Calculated properties

Task: estimate the HSE06 result for lithium dimolybdate in #5.
Answer: calculated direct band gap 5.47 eV